Computed values

ZnO(10-10) with a Sr2ZnN2(110) overlayer, fit 2 / r2SCAN+rVV10 / work of separation (WoS): 1.39 J/m2 / minimum atom–atom distance between film and substrate: 2.16 Å / dipole potential step across the interface: -2.31 eV
K2Se(111) with a CoSi(111) overlayer / r2SCAN+rVV10 (remark: this method failed a lab check: work of separation) / work of separation (WoS): 0.518 J/m2
P-3m1 SrMg2Sb2(0001) on I-42d ZnSnP2(110) / r2SCAN+rVV10 / work of separation (WoS): 0.830 J/m2 / minimum atom–atom distance between film and substrate: 2.45 Å / dipole potential step across the interface: -1.22 eV
Fm-3m Au(111) on C2/m AlNbO4(110) / r2SCAN+rVV10 (remark: this method failed a lab check: work of separation) / work of separation (WoS): 0.667 J/m2
Fm-3m Ag(100) on I4/mmm Cs2HgO2(001) / r2SCAN+rVV10 (remark: this method failed a lab check: work of separation) / work of separation (WoS): 0.295 J/m2
Mg3P2O8(011) with a ZnWO4(110) overlayer / r2SCAN+rVV10 / work of separation (WoS): 0.641 J/m2 / minimum atom–atom distance between film and substrate: 1.92 Å / dipole potential step across the interface: -1.11 eV
Mg(10-10) with a NiAs(10-11) overlayer / r2SCAN+rVV10 / work of separation (WoS): 1.69 J/m2 / minimum atom–atom distance between film and substrate: 2.46 Å / V_CPD: 1.35 eV
P63/mmc V2AlC(0001) on Pbca PdSe2(001) / r2SCAN+rVV10 (remark: this method failed a lab check: work of separation) / work of separation (WoS): 3.34 J/m2
LaAsTe(101) with a V(100) overlayer / r2SCAN+rVV10 (remark: this method failed a lab check: work of separation) / work of separation (WoS): 2.17 J/m2
MoSe2(0001) with a CaCrO4(101) overlayer / r2SCAN+rVV10 / work of separation (WoS): 0.333 J/m2 / minimum atom–atom distance between film and substrate: 3.03 Å / dipole potential step across the interface: -0.191 eV
MoO3(100) with an AlNbO4(001) overlayer / r2SCAN+rVV10 / work of separation (WoS): 0.293 J/m2 / minimum atom–atom distance between film and substrate: 2.38 Å / dipole potential step across the interface: 0.321 eV
CdAs2(110) with a Mo(110) overlayer / r2SCAN+rVV10 (remark: this method failed a lab check: work of separation) / work of separation (WoS): 2.94 J/m2
TiSi2(001) [Fddd] with a Cu(111) overlayer, fit 2 / r2SCAN+rVV10 / work of separation (WoS): 3.18 J/m2 / minimum atom–atom distance between film and substrate: 2.29 Å / V_CPD: 1.08 eV
Ta2Te3(20-1) with a Sn(100) overlayer / r2SCAN+rVV10 / work of separation (WoS): 0.431 J/m2 / minimum atom–atom distance between film and substrate: 3.15 Å / V_CPD: -0.678 eV
Fd-3m SrPd2(111) on Fm-3m Cu(111), fit 2 / r2SCAN+rVV10 / work of separation (WoS): 2.19 J/m2 / minimum atom–atom distance between film and substrate: 2.45 Å / V_CPD: -1.99 eV
cubic CdS(110) with a SrS(100) overlayer / r2SCAN+rVV10 / work of separation (WoS): 0.443 J/m2 / minimum atom–atom distance between film and substrate: 2.70 Å / dipole potential step across the interface: -1.25 eV
SrN6(113) with a TaAs2(20-1) overlayer / r2SCAN+rVV10 (remark: this method failed a lab check: work of separation) / work of separation (WoS): 0.440 J/m2
ZnRh2O4(110) with a ScNiSb(110) overlayer / r2SCAN+rVV10 / work of separation (WoS): 3.46 J/m2 / minimum atom–atom distance between film and substrate: 1.94 Å / dipole potential step across the interface: -0.264 eV
Fm-3m Cu(111) on Fm-3m Pd(111), fit 2 / r2SCAN+rVV10 / work of separation (WoS): 3.80 J/m2 / minimum atom–atom distance between film and substrate: 2.42 Å / V_CPD: -0.251 eV
ZnGa2O4(110) with a cubic SrZrO3(110) overlayer, fit 2 / r2SCAN+rVV10 / work of separation (WoS): 2.67 J/m2 / minimum atom–atom distance between film and substrate: 1.86 Å / dipole potential step across the interface: -1.33 eV
P4132 Nb3Al2C(100) on Fm-3m TiC(100) / r2SCAN+rVV10 / work of separation (WoS): 3.56 J/m2 / minimum atom–atom distance between film and substrate: 1.43 Å / V_CPD: -0.464 eV
SrMg2Bi2(10-11) with a CaMg2Sb2(10-11) overlayer / r2SCAN+rVV10 / work of separation (WoS): 1.06 J/m2 / minimum atom–atom distance between film and substrate: 2.83 Å / dipole potential step across the interface: 0.0442 eV
P63cm YInO3(10-10) on I4/mcm KN3(001) / r2SCAN+rVV10 / work of separation (WoS): 0.705 J/m2 / minimum atom–atom distance between film and substrate: 2.33 Å / dipole potential step across the interface: -0.989 eV
YNiSb(110) with a GaSb(110) overlayer / r2SCAN+rVV10 / work of separation (WoS): 1.85 J/m2 / minimum atom–atom distance between film and substrate: 2.64 Å / dipole potential step across the interface: 0.614 eV
Ba2ZrO4(001) with a NbRh3(100) overlayer / r2SCAN+rVV10 (remark: this method failed a lab check: work of separation) / work of separation (WoS): 1.30 J/m2
WSe2(0001) with a CuGaO2(11-20) overlayer / r2SCAN+rVV10 / work of separation (WoS): 0.469 J/m2 / minimum atom–atom distance between film and substrate: 2.96 Å / dipole potential step across the interface: 0.314 eV
SrCN2(01-12) with a tetragonal BaTiO3(100) overlayer, fit 2 / r2SCAN+rVV10 / work of separation (WoS): 1.42 J/m2 / minimum atom–atom distance between film and substrate: 2.11 Å / dipole potential step across the interface: 1.30 eV
rhombohedral MoS2(0001) with a ScAs(100) overlayer / r2SCAN+rVV10 (remark: this method failed a lab check: work of separation) / work of separation (WoS): 0.388 J/m2
R-3c FeBO3(0001) on Fm-3m Na2Se(111) / r2SCAN+rVV10 / work of separation (WoS): 0.613 J/m2 / minimum atom–atom distance between film and substrate: 2.32 Å / dipole potential step across the interface: 2.23 eV
Fe2B(001) with an In(001) overlayer, fit 3 / r2SCAN+rVV10 / work of separation (WoS): 1.83 J/m2 / minimum atom–atom distance between film and substrate: 2.36 Å / V_CPD: -1.55 eV
CaO(100) with a CaMg2N2(10-11) overlayer / r2SCAN+rVV10 / work of separation (WoS): 1.40 J/m2 / minimum atom–atom distance between film and substrate: 2.02 Å / dipole potential step across the interface: 0.642 eV
SnO2(101) with a MgAl2O4(111) overlayer, fit 2 / r2SCAN+rVV10 / work of separation (WoS): 1.88 J/m2 / minimum atom–atom distance between film and substrate: 1.77 Å / dipole potential step across the interface: -2.08 eV